With LDA, we obtain for half-Heusler TiPtGe (+1.2% shear, axes [001] and [110]) a calculated E_gap of 0.8 eV.